Simulation summary

ZrCuGe (Pnma), (001)-oriented surface, t_film = 14.6 Å / HSE06 / vacuum work function: 3.32 eV
neptunium disilicide (C2/c), neutral neptunium vacancy (VNp), 24-atom supercell / PBEsol / average outward relaxation of the first-neighbor shell around the defect: -0.048 Å / largest displacement magnitude among host-lattice atoms: 0.095 Å
SrRhSn (P4/nmm), (100)-oriented surface, t_film = 6.7 Å / MS-PBEl / vacuum work function: 2.75 eV
Hg2Mg2BeSe3Te2 (Cm) / LDA (remark: doubtful: it includes the strain energy of another functional's geometry) / E_form: -0.56 eV atom⁻¹
Nb6Mo (C2/m), (100)-oriented surface, t_film = 10.2 Å / r2SCAN / density of states within about 0.2 eV of the Fermi energy: 1.199 states/eV per atom
sigma-dinickel diphosphate, (010)-oriented surface, t_film = 9.8 Å / r²SCAN+rVV10 (remark: not the ground state) / largest atomic spin magnetic moment: 1.727 μ_B
Rh2Zn4GeSi (P-6m2), Au substituting for Rh (next to 3 Ge and 8 Zn), 1 in 8 / TM / density of states within about 0.4 eV of the Fermi energy: 0.187 states/eV per atom
HfTiNi2 (P21/m) / MACE-MPA-0 (machine-learned potential) (remark: without LO-TO splitting) / top zone-centre optical mode: 207 1/cm
Ag4TaNb3O12 (Im-3m) / MS1 (remark: doubtful: it includes the strain energy of another functional's geometry) / E_form: -1.92 eV atom⁻¹
Mg2Zn2Al, slab cut parallel to the (100) plane, film thickness ~13 Å, plane indexed on the ordered lattice, In replacing the outermost Mg atoms / HISS / vacuum work function: 4.35 eV
Zr2InAl (I4/mmm), (100)-oriented surface, t_film = 8.6 Å / optPBE-vdW (remark: doubtful: it includes the strain energy of another functional's geometry) / surface energy: 1.40 J/m2
MgLaPdSi2 (I-4m2) / r2SCAN / atomic volume: 19.3 A^3/atom
TaFePt14 (P4/mmm), neutral carbon interstitial (C_i), 32-atom supercell / r2SCAN / density of states within about 0.4 eV of the Fermi energy: 0.790 states/eV per atom / degree of spin polarisation around EF: -3.79 % / total spin magnetic moment of the cell: 9.902 μ_B / largest atomic spin magnetic moment: 3.598 μ_B
PbClI (P4/nmm), (100)-oriented surface, t_film = 7.1 Å / r²SCAN+rVV10 / electron affinity: 3.89 eV
SnGe5Si8 (Cm), neutral silicon vacancy (VSi) (site 4 of 8), 42-atom supercell / HSE06 / computed largest Eg near the Fermi energy: 0.227 eV / computed gap between the highest occupied and lowest unoccupied levels: 0.000 eV / total spin magnetic moment of the cell: 0.001 μ_B / largest atomic spin magnetic moment: 0.045 μ_B
A15 Mo3Sn (Pm-3n), La substituting for Mo, 16.7% La / HSE06 / density of states within about 0.4 eV of the Fermi energy: 0.530 states/eV per atom
YAu4 (C2/m) / PET-OMAD-S (machine-learned potential) / atomic volume: 18.4 A^3/atom
YZrHCl (R3m) / PBEsol / a: 3.478 Å / c-axis lattice parameter: 21.82 Å / density ρ: 4.722 g/cm3 / mean nearest-neighbour distance: 2.428 Å / shortest interatomic distance d_min: 2.087 Å
La4In2O (I4/mmm), (100)-oriented surface, t_film = 12.2 Å / PBEsol / computed energy band gap: 0.00 eV
CaZrTi2O7 (C2), F substituting for O (site 3 of 4), 1 in 21 / HSE06 / a: 6.724 Å / lattice parameter b: 9.129 Å / c-axis lattice parameter: 5.176 Å / average of the 2 shortest interatomic distances from the doping site: 2.108 Å / lattice volume change on a per-atom basis: 1.359 %
Ge4Se3Te (P21/m) / mBEEF (remark: doubtful: it includes the strain energy of another functional's geometry) / E_form: -0.06 eV atom⁻¹
Ba2ZnGa4Ge3 (P-4m2), neutral germanium-on-gallium antisite (GeGa) (site 3 of 3), 30-atom supercell, referenced to the pure elements / PBEsol / E_form: 0.21 eV
L12 AuCu3 (Pm-3m), Ge substituting for Au, 1 in 8 / PBEsol / density of states within about 0.4 eV of the Fermi energy: 0.301 states/eV per atom
AsSBr (P21/m) / rVV10 (remark: without LO-TO splitting) / top zone-centre optical mode: 310 1/cm
Al8C3N4 (R-3m), arsenic atom occupying an aluminum lattice site (AsAl) (next to 1 N), on 1 of 24 sublattice sites / PBEsol / substitution energy: 3.88 eV
Ti3Mo2Co (P4/mmm), neutral molybdenum vacancy (VMo), 24-atom supercell, referenced to the pure elements / PET-OMat-S (machine-learned potential) / E_form: 1.76 eV
Ti4GaC2S (P-6m2), neutral sulfur-on-carbon antisite (SC), 32-atom supercell, referenced to the pure elements / r2SCAN / E_form: 0.23 eV
Ca2Cu7Al3 (P2/m) / r2SCAN / density of states within about 0.4 eV of the Fermi energy: 0.413 states/eV per atom
Mg4CdZn3O8 (P3m1) / LDA / computed largest Eg near the Fermi energy: 0.801 eV / computed gap between the highest occupied and lowest unoccupied levels: 0.801 eV
Ba2IrZnO6 (Fm-3m), chlorine atom occupying an oxygen lattice site (ClO), on 1 of 18 sublattice sites / PBEsol (remark: not the ground state; doubtful: the moment doesn't fit the electron count, so bands are partly filled on this k-mesh) / density of states within about 0.4 eV of the Fermi energy: 0.386 states/eV per atom / degree of spin polarisation around EF: -9.92 % / total spin magnetic moment of the cell: 7.784 μ_B / largest atomic spin magnetic moment: 1.168 μ_B
ScHf2Al9 (P4/mmm), lead atom occupying an aluminum lattice site (PbAl) (site 4 of 4), on 1 of 36 sublattice sites / rev-vdW-DF2 / density of states within about 0.4 eV of the Fermi energy: 0.383 states/eV per atom
Sc2ZrNiAu2Al3 (Amm2), (010)-oriented surface, t_film = 18.7 Å / r²SCAN+rVV10 / vacuum work function: 3.89 eV